Calculated properties

Within LDA, In2Po5 (C2/m) is found to have an atomic volume of 35.6 A^3/atom.